| Crystal | Case | Functional | Remark | Result |
|---|---|---|---|---|
| amorphous SiO₂ with 4.1×10¹⁴ OH/cm² | reaction Ru(tmm)(CO)3 → Ru(tmm)(CO)2* + CO (Ru(tmm)(CO)3 = tricarbonyl(trimethylenemethane)ruthenium) at a full inhibitor layer of methanesulfonic acid (bound by MeSO3H + OH* → CH3SO3* + H2O; 3.4 per nm²), less one molecule per cell,, 1.45 nm² cell, gas at 10 Pa | transition-state theory on rev-vdW-DF2//r2SCAN+rVV10 | not checked against measurements; one patch of a glass that a learned potential made; the slab has a lower form; with estimated vibrations | Arrhenius activation energy of the reaction from the adsorbed state (250 °C) 1.93 eV; log10 of the rate constant of the reaction from the adsorbed state in s⁻¹ (250 °C) -6.7; log10 of the reaction probability per collision (250 °C) -18.1 |
| amorphous HfO₂ with 6.7×10¹⁴ OH/cm² | reaction [C5H7O2]* + HfCp2Cl2 → Cl* + [C5H7O2]Hf(C5H5)2Cl* (HfCp2Cl2 = dichlorobis(cyclopentadienyl)hafnium) at a full inhibitor layer of acetylacetone (enol) (bound by Hacac + OH* → C5H7O2* + H2O; 3.3 per nm²), less one molecule per cell,, 1.19 nm² cell, gas at 10 Pa | transition-state theory on r2SCAN+rVV10 | not checked against measurements; one patch of a glass that a learned potential made; with estimated vibrations | Arrhenius activation energy of the reaction from the adsorbed state (250 °C) 1.20 eV; log10 of the prefactor of the reaction from the adsorbed state in s⁻¹ (250 °C) 13.4; log10 of the rate constant of the reaction from the adsorbed state in s⁻¹ (250 °C) 1.8; log10 of the reverse rate constant in s⁻¹ (250 °C) 7.3; log10 of the forward rate per site in s⁻¹, ignoring the reverse reaction (250 °C) -6.3 |
| beta-Si₃N₄ (0001) with 6.0 OH and 6.0 NH groups per nm² | reaction O-H* + HfCp(OMe)3 → O-Hf(C5H5)(OMe)2* + MeOH (HfCp(OMe)3 = (cyclopentadienyl)trimethoxohafnium), 1.50 nm² cell, gas at 10 Pa | transition-state theory on optB88-vdW//r2SCAN+rVV10 | r2SCAN+rVV10 missed its lab check on sticking probabilities; the slab has a lower form | Arrhenius activation energy of the reaction from the adsorbed state (250 °C) 0.25 eV; log10 of the rate constant of the reaction from the adsorbed state in s⁻¹ (250 °C) 10.7; log10 of the reverse rate constant in s⁻¹ (250 °C) 7.3; log10 of the reaction probability per collision (250 °C) 0.0 |
| amorphous Al₂O₃ with 7.2×10¹⁴ OH/cm² | reaction [C2H5O]* + Mo(CO)6 → [C2H5O]Mo(CO)5* + CO at a full inhibitor layer of ethanol (bound by EtOH + OH* → C2H5O* + H2O; 5.4 per nm²), 1.11 nm² cell, gas at 10 Pa | transition-state theory on r2SCAN+rVV10 | not checked against measurements; one patch of a glass that a learned potential made; the slab has a lower form; with estimated vibrations | Arrhenius activation energy of the reaction from the adsorbed state (250 °C) 1.75 eV; log10 of the prefactor of the reaction from the adsorbed state in s⁻¹ (250 °C) 12.3; log10 of the rate constant of the reaction from the adsorbed state in s⁻¹ (250 °C) -4.6; log10 of the reverse rate constant in s⁻¹ (250 °C) 12.2; log10 of the reaction probability per collision (250 °C) -16.5 |
| Ru (0001), bare | reaction RuCp2 → C10H9Ru* + H* (by C-H scission; RuCp2 = bis(cyclopentadienyl)ruthenium) at a full inhibitor layer of bis(dimethylamino)dimethylsilane (bound by SiMe2(NMe2)2 → SiC6H17N2* + ½ H2; 1.9 per nm²), 1.57 nm² cell, gas at 10 Pa | transition-state theory on rev-vdW-DF2//r2SCAN+rVV10 | not checked against measurements; an unconfirmed saddle; the inhibitors move aside, over an unknown barrier; with estimated vibrations | Arrhenius activation energy of the reaction from the adsorbed state (250 °C) 1.26 eV; log10 of the rate constant of the reaction from the adsorbed state in s⁻¹ (250 °C) -0.1; log10 of the reverse rate constant in s⁻¹ (250 °C) 7.6; log10 of the reaction probability per collision (250 °C) -11.1 |
| amorphous Ta₂O₅ with 4.7×10¹⁴ OH/cm² | reaction O-H* + HfCl4 → O-HfCl3* + HCl at a full inhibitor layer of butanethiol (bound by BuSH + OH* → C4H9S* + H2O; 3.1 per nm²), 1.27 nm² cell, gas at 10 Pa | transition-state theory on HSE06-D3(BJ)//r2SCAN+rVV10 | not checked against measurements; an unconfirmed saddle; one patch of a glass that a learned potential made; the slab has a lower form; with estimated vibrations | Arrhenius activation energy of the reaction from the adsorbed state (250 °C) 0.91 eV; log10 of the rate constant of the reaction from the adsorbed state in s⁻¹ (250 °C) 4.4; log10 of the reaction probability per collision (250 °C) 0.0 |
| Cu (111), bare | reaction AcOH → OAc* + H* (by O-H scission; AcOH = acetic acid), 0.88 nm² cell, gas at 10 Pa | transition-state theory on rev-vdW-DF2//r2SCAN+rVV10 | this method missed its lab check on sticking probabilities | Arrhenius activation energy of the reaction from the adsorbed state (250 °C) 0.54 eV; log10 of the rate constant of the reaction from the adsorbed state in s⁻¹ (250 °C) 7.9; log10 of the reverse rate constant in s⁻¹ (250 °C) 5.1; log10 of the reaction probability per collision (250 °C) -4.4 |
| amorphous WO₃, OH coverage 4.1 nm⁻² (native WOx model) | reaction O-H* + butanal → O-(butanal·H)*, 1.46 nm² cell, gas at 10 Pa | transition-state theory on r2SCAN+rVV10 | this method missed its lab check on sticking probabilities; one patch of a glass that a learned potential made | Arrhenius activation energy of the reaction from the adsorbed state (250 °C) 0.50 eV; log10 of the prefactor of the reaction from the adsorbed state in s⁻¹ (250 °C) 11.7; log10 of the rate constant of the reaction from the adsorbed state in s⁻¹ (250 °C) 6.9; log10 of the reverse rate constant in s⁻¹ (250 °C) 11.8; log10 of the forward rate per site in s⁻¹, ignoring the reverse reaction (250 °C) 3.2 |
| W (110), bare | reaction Mo(CO)6 → Mo(CO)5* + CO* at a full inhibitor layer of pyrrole (bound by pyrrole → C4H4N* + ½ H2; 4.7 per nm²), 1.48 nm² cell, gas at 10 Pa | transition-state theory on optB88-vdW//r2SCAN+rVV10 | not checked against measurements; an unconfirmed saddle; the inhibitors move aside, over an unknown barrier; with estimated vibrations | Arrhenius activation energy of the reaction from the adsorbed state (250 °C) 1.64 eV; log10 of the rate constant of the reaction from the adsorbed state in s⁻¹ (250 °C) -5.8; log10 of the reverse rate constant in s⁻¹ (250 °C) -2.6; log10 of the reaction probability per collision (250 °C) -15.6 |
| Mo (110), bare | reaction MoO2(acac)2 → MoO(acac)2* + O* (MoO2(acac)2 = bis(acetylacetonato)dioxomolybdenum) at a full inhibitor layer of acetic acid (bound by AcOH → C2H3O* + O* + ½ H2; 3.9 per nm²), 1.54 nm² cell, gas at 10 Pa | transition-state theory on optB88-vdW//r2SCAN+rVV10 | not checked against measurements; with estimated vibrations | Arrhenius activation energy of the reaction from the adsorbed state (250 °C) 0.50 eV; log10 of the rate constant of the reaction from the adsorbed state in s⁻¹ (250 °C) 8.3; log10 of the forward rate per site in s⁻¹, ignoring the reverse reaction (250 °C) 4.1 |
| pristine (100) surface of TiN | reaction Ru(tmm)(CO)3 → Ru(tmm)(CO)2* + CO* (Ru(tmm)(CO)3 = tricarbonyl(trimethylenemethane)ruthenium) at a full inhibitor layer of pyrrole (bound by pyrrole → C4H4N* + ½ H2; 3.9 per nm²), 1.78 nm² cell, gas at 10 Pa | transition-state theory on rev-vdW-DF2//r2SCAN+rVV10 | not checked against measurements; from a constrained structure, not a true saddle; its electronic state is in doubt; the inhibitors move aside, over an unknown barrier; with estimated vibrations | Arrhenius activation energy of the reaction from the adsorbed state (250 °C) 2.07 eV; log10 of the rate constant of the reaction from the adsorbed state in s⁻¹ (250 °C) -6.8; log10 of the forward rate per site in s⁻¹, ignoring the reverse reaction (250 °C) -14.1 |